Calculated properties

[r2SCAN+rVV10] (10-10) LaCl3 surface, reaction La* + 3 Cl* + 3 CH3SH(g) → La vacancy + La(SCH3)3(g) + 3 HCl(g) at a top La atom (originally bonded to 8 Cl), 1.96 nm² slab cell (remark: this method missed its lab check on which materials etch): energy change of the overall reaction per etched atom = 7.46 eV
[r2SCAN meta-GGA] amorphous gallium zinc oxide with an atomic Ga:Zn ratio of 2:1, Ga atom (neighbours O at 1.86, 1.87, 1.89 and 2.18 Å; H at 1.72 Å; nearest metal Ga at 2.87 Å; 1.72 Å from the defect) at an O vacancy holding one H (charge -1; as H on metal; the missing O was bonded to 2 Ga and 1 Zn; nearest metals Ga at 1.8 Å, Ga at 1.9 Å, Ga at 3.1 Å, Ga at 3.1 Å and Zn at 3.3 Å) (remark: such values missed their lab check; a learned potential made the glass; metals trap two of the electrons): ⁷¹Ga quadrupolar coupling constant C_Q = 13.5 MHz, quadrupolar asymmetry = 0.26
[transition-state theory on RPBE//r2SCAN+rVV10] α-cristobalite SiO2(101) slab with 4.9 single Si–OH groups per square nanometer of surface, reaction O-WCl5* + H2O → O-WCl4(OH)* + HCl (co-reactant's ligand exchange; following O-H* + WCl6 → O-WCl5* + HCl; the grafted W is bonded to one O of the surface), A_cell = 1.63 nm² (remark: r2SCAN+rVV10 missed its lab check on barriers): log10(k/s⁻¹) from the adsorbed state at 300 °C = 0.6, log10(k/s⁻¹) from the adsorbed state at 400 °C = 2.3
[r2SCAN meta-GGA] amorphous indium gallium oxide with an atomic In:Ga ratio of 1:2, O atom (bonded to 3 Ga; 2.99 Å from the defect) at an O vacancy with one H 4.3 Å away (charge +1; as H on metal; the missing O was bonded to 1 In and 2 Ga; the metals nearest to the vacant site are Ga at 1.9 Å, In at 2.0 Å, Ga at 2.3 Å, In at 2.9 Å and Ga at 3.5 Å) (remark: such values missed their lab check; a learned potential made the glass): ¹⁷O quadrupolar coupling constant C_Q = 5.18 MHz, quadrupolar asymmetry = 0.45
[PBEsol at r2SCAN's lattice] 4H-silicon carbide, Mg_{Si}, 4H polytype, charge 0, C3v symmetry, local vibrational mode: the 3rd highest of 3, mostly of atoms other than the defect's Mg, degenerate, in a phonon gap (remark: its lab check passed, but had no case like this): harmonic vibrational frequency (96-site supercell, single k-point) = 640 cm-1
[PBEsol ΔSCF on r2SCAN+rVV10 geometries] bare (100) face of TiN, N atom (bonded to 2 C and Sn; N-C 1.44 to 1.45 Å, N-Sn 2.03 Å; one of 2 alike) of intact adsorbed Sn(NMe2)4, θ = 0.86 nm⁻² (remark: not checked against measurements; at best metastable, as a reacted form is lower; the hole is probably overscreened in this small cell): vacuum-referenced N 1s binding-energy shift (using the adsorbate-free surface work function) relative to N bonded to 2 C and Sn in gaseous Sn(NMe2)4 = -1.45 eV
[LC-ωPBE-D3(BJ)/SMD//B3LYP-D4] hydrolytic splitting of the B(OH)2-OSi(OH)3 cluster (borosilicate glass model) at its B-O linkage by H3O⁺ in acidic aqueous solution, 6 additional explicit water molecules, 1 M etchant, associative mechanism (remark: this method missed its lab check; probably too high, as the hydronium must stay beside the bond): Gibbs free energy of activation ΔG‡ at 25 °C for the greatest climb from the reactants or any previously reached minimum = 52.6 kJ/mol, log10 of the pseudo-first-order Eyring rate constant per bond in s⁻¹ at 25 °C and 1 mol/L etchant = 3.6
[r2SCAN ΔSCF] 2H-molybdenum disulfide, N_{S}–W_{Mo} pair, 2H polytype, at the measured lattice, charge -1, atom: N with 1 W at 2.01 Å and 2 Mo at 2.03 Å, part of the defect (remark: such values missed their lab check): N 1s XPS chemical shift vs. N on the S site (q = -1) = 0.01 eV, initial-state contribution to the N 1s core-level shift relative to substitutional N on the S site in charge state -1 = -0.05 eV, final-state component of the N 1s CLS (vs. N_S with q = -1) = 0.06 eV
[ωB97X-D3(BJ)] gas-phase reaction MoH2Cp2 + Si(OCH3)(OSiH3)3 → MoH(OSi(OSiH3)3)Cp2 + CH4, second reactant: a molecular model of a methoxy group; surface modeled: silica: Mo–H bond distance (reacting bond, first reactant) = 1.67 angstrom, MBO of the reacting Mo–H bond in reactant 1 = 0.84, net charge on the Mo atom in reactant 1 by Hirshfeld partitioning = 0.35 e, reacting C-O bond distance in reactant 2 = 1.42 angstrom, C–O Mayer bond order in the second reactant (reacting bond) = 0.87, C Hirshfeld charge (reactant 2) = -0.02 e
[r2SCAN meta-GGA] InP (space group F-43m), ordered alloy with Sn on 1 of 8 In sites, neutral In7SnP8 cell of symmetry F-43m, in shear on (111) along [11-2], other stresses relaxed: ΔV/V_0 at shear strain γ = 1.4% = 0.0 %, ΔV/V_0 at shear strain γ = 3.5% = -0.1 %, ΔV/V_0 at shear strain γ = 7% = -0.4 %, ΔV/V_0 at shear strain γ = 10.5% = -0.9 %, ΔV/V_0 at shear strain γ = 14% = -1.5 %, ΔV/V_0 at shear strain γ = 17.5% = -2.1 %
[RPBE//r2SCAN+rVV10] hydroxylated m-HfO2(001) with 7.6 bridging OH per nm², reaction O-H* + BCl3 → O-BCl2* + HCl (first ligand exchange), A_cell = 1.06 nm² (remark: not checked against measurements): E_ads before reaction (negative = bound) = -0.54 eV, energy of reaction ΔE_r (reactants and products both separated) = -0.79 eV, reaction energy ΔE from non-interacting reactants to adsorbed products, desorption not included = -0.74 eV, energy change on desorption of the product molecule (adsorbed → gas) = -0.04 eV
[HSE06 hybrid DFT] Si dangling bond (backed by two O and one Si) with P in place of the Si near the interface of SiO2 on Si(001) (model 2), a-SiO2 side of interface 1, d = 0.9 Å (remark: one site in one model; the defect moves or rebonds away from this site; not checked against measurements): passivation reaction energy (negative if exothermic) exchanging atoms with black P and Si (Fermi level at mid-gap of Si) = 1.93 eV
[HSE06 hybrid DFT] MgZn3Se4 (space group P-43m), Hf_{Mg}, alloy with an ordered atomic arrangement: nearest-neighbour distance d_NN of Hf (neighbour: Se), charge +2 = 2.53 angstrom, Δr(Hf) from the lattice site, q = +2 = 0.01 angstrom, nearest-neighbour distance d_NN of Hf (neighbour: Se), charge +1 = 2.58 angstrom, Δr(Hf) from the lattice site, q = +1 = 0.00 angstrom
[one-shot HSE06 on r2SCAN+rVV10 orbitals and geometries] a free-standing (001) film of 6 cation layers cut from monoclinic (P21/c) HfO2, 2×1 cell, bare, doped with 1 Zr for Hf per 53 Å² cell, dopants in the outermost cation layer (remark: the same calculation in r2SCAN+rVV10 missed its lab check): segregation energy from the film's middle (negative if favorable) = -0.133 eV per Zr
[r2SCAN+rVV10] bare Mo(110), band of the symmetric stretch of H bonded to B and Mo (mixed with the antisymmetric stretch of H bonded to B and Mo; the highest in wavenumber of 3 such; one mode per cell) at the reacting site after the step BH3 → BH2* + H*, 1.1 nm² cell (remark: such values missed their lab check in r2SCAN+rVV10; the product may have lower forms): harmonic frequency = 2300 cm-1, harmonic wavenumber after deuteration (H → D) = 1727 cm-1
[HISS] a Ge dangling bond (backed by three O) with added F near the interface of GeO2 on Ge(111), 5.9 Å into the amorphous GeO2 from interface 2 (remark: one site in one model; shallow levels aren't counted; a lower structure may be missing): thermodynamically stable charge state across the entire band gap of Ge = 0.00 e